DFT results

[r²SCAN ΔSCF] low-density a-InGaZnO₄ (ρ = 5.53 g/cm³), Zn atom (with a share of the trapped electrons; neighbours O at 1.95 Å; H at 1.67 Å; nearest metal In at 2.56 Å; 1.22 Å from the defect) at an O vacancy holding one H (charge -1; as H on metal; the missing O was bonded to 1 In and 2 Zn; nearest metals Zn at 1.2 Å, In at 1.9 Å, Zn at 2.1 Å, Ga at 3.1 Å and Zn at 3.7 Å) (remark: not checked against measurements; a learned potential made the glass; metals trap two of the electrons, and in HSE06 such forms are almost never as stable as charge +1; includes a lasting rearrangement of the glass; without the cell's charged background, about 0.2 eV higher per unit of positive charge): core-level Zn 2p binding-energy shift (relative to its element's mean in the defect-free film) = 0.66 eV